InGaZnO4 (amorphous, quench rate = 270 K/ps), O atom (bonded to 2 Ga and 1 Zn at 1.81 to 1.97 Å), undefected host, quenched structure no. 6 | HSE06 on r2SCAN geometries (remark: such values missed their lab check; a learned potential made the glass) | ¹⁷O NMR quadrupolar coupling parameter C_Q 5.42 MHz
amorphous 2:2:1 indium-gallium-zinc oxide, O atom (bonded to 2 Ga and 1 Zn at 1.86 to 1.97 Å), undefected host, quenched structure no. 6 | HSE06 on r2SCAN geometries (remark: such values missed their lab check; a learned potential made the glass) | ¹⁷O NMR quadrupolar coupling parameter C_Q 5.40 MHz